First-principles data

r²SCAN predicts that Mg2CdSc6In3 [C2/m] has a mean distance from Mg to its 12 nearest neighbours of 3.165 Å and a mean distance from Cd to its 12 nearest neighbours of 3.163 Å.